Computed values

formula & space group & system & functional & remark & result \\
\hline
strontium silver bismuth sulfide (SrAgBiS$_{3}$) & P2$_{1}$/m & - & DFT (PBEsol) & doubtful & m$_{h}$* (harmonic average over directions) 1.293 m₀ \\
silver(I) dicyanamide & Cmcm & - & DFT (LDA) & - & theoretical band gap 2.94 eV \\
intermetallic MnCoFe$_{2}$Al$_{8}$ & P4/mmm & m/n superlattice, m = 2, n = 2 & DFT (PBEsol) & - & atomic volume 12.6 Å³ per atom \\
intermetallic LaCuInGa$_{2}$ & Imm2 & - & PET-MAD-S 1.6 (machine-learned potential) & - & K$_{0}$ 68 GPa \\
LiCu2Pd2In & Imm2 & 1 + 1 superlattice & TM & - & density of electronic states g(E) within roughly 0.4 eV on either side of the Fermi level 0.327 states/eV per atom \\
HfZrTiAlN & Pmma & m/n superlattice, m = 2, n = 2 & DFT (PBEsol) & - & theoretical band gap 0.00 eV \\
cadmium carbodiimide & R-3m & - & RPA@r²SCAN & - & enthalpy of formation 0.11 eV per atom \\
Nb$_{2}$Ti$_{2}$MoWCo$_{2}$ & Pma2 & m/n superlattice, m = 2, n = 2 & DFT (r2SCAN) & - & ρ 9.399 g/cm3; average nearest-neighbor distance 2.668 Å; cell parameter a 4.436 Å; lattice parameter b 8.844 Å; c 6.117 Å; mean bond length at the Mo site for 14-fold coordination 2.881 Å \\
LiNbO3-type zinc tin trioxide & R3c & - & hybrid DFT (HSE06) & doubtful & m$_{h}$* (harmonic average over directions) 2.405 m₀ \\
TiPt2Se3S3 & R3 & 1 + 1 superlattice & rev-vdW-DF2 & - & m$_{h}$* (harmonic average over directions) 0.953 m₀ \\
magnesium zinc silicide (MgZnSi) & P4$_{2}$/mmc & m/n superlattice, m = 1, n = 1 & WC & doubtful: it includes the strain energy of another functional's geometry & enthalpy of formation 0.00 eV per atom \\
rubidium gold carbide (RbAuC$_{2}$) & P4$_{2}$/mmc & - & PBEsol+D3(BJ) & doubtful: it includes the strain energy of another functional's geometry & enthalpy of formation 0.41 eV per atom \\
intermetallic Sc$_{8}$FeRuCo$_{2}$ & P2$_{1}$2$_{1}$2 & m/n superlattice, m = 2, n = 2 & DFT (r2SCAN) & - & enthalpy of formation -0.17 eV per atom \\
SrSbO$_{2}$Br & P2$_{1}$/m & - & hybrid DFT (HSE06) & - & enthalpy of formation -2.08 eV per atom \\
TaOF$_{2}$ & P4/mmm & - & DFT (PBEsol) & - & real part of the complex refractive index at 589 nm 0.126; real part of the complex refractive index at 193 nm 1.320; extinction coefficient κ (λ = 193 nm) 0.476 \\
lithium thallium chloride (LiTlCl$_{4}$) & C2/m & - & r²SCAN+D3(BJ) & - & enthalpy of formation -1.34 eV per atom \\
Co2HfGe2 & I4/mmm & - & BEEF-vdW & - & atomic volume 14.6 Å³ per atom \\
Sc$_{4}$Te$_{2}$SeS & R3m & m/n superlattice, m = 1, n = 1 & DFT (PBEsol) & - & density of electronic states g(E) within roughly 0.4 eV on either side of the Fermi level 0.396 states/eV per atom \\
intermetallic Mn$_{2}$FeAl & P4/mmm & - & DFT (PBEsol) & - & ρ 6.921 g/cm3; average nearest-neighbor distance 2.474 Å; cell parameter a 3.884 Å; c 3.065 Å; mean bond length at the Al site for 12-fold coordination 2.565 Å \\
ZrTiSe$_{2}$H$_{2}$Br$_{2}$ & R3m & m/n superlattice, m = 1, n = 1 & rev-vdW-DF2 & - & enthalpy of formation -1.13 eV per atom \\
LaFeGe & P4/nmm & - & hybrid DFT (HSE06) & - & density of electronic states g(E) within roughly 0.4 eV on either side of the Fermi level 0.635 states/eV per atom; Hill shear modulus 33.80 GPa; Hill-averaged Young's modulus 84.97 GPa; elastic constant C$_{11}$ 164.5 GPa; elastic constant C$_{12}$ 49.17 GPa; elastic constant C$_{13}$ 36.93 GPa \\
intermetallic FeCoNi$_{2}$ & P4/mmm & - & DFT (LDA) & doubtful: it includes the strain energy of another functional's geometry & enthalpy of formation -0.04 eV per atom \\
CaFeRuNi3 & P6/mmm & 2 + 2 superlattice & DFT (r2SCAN) & - & ρ 7.053 g/cm3; average nearest-neighbor distance 2.522 Å; cell parameter a 5.070 Å; c 15.78 Å; mean bond length at the Fe site for 6-fold coordination 2.404 Å; mean bond length at the Ru site for 6-fold coordination 2.509 Å \\
BaEuZn$_{4}$Si$_{3}$Ge & Cm & m/n superlattice, m = 2, n = 2 & MACE-MPA-0 (machine-learned potential) & - & enthalpy of formation -0.34 eV per atom \\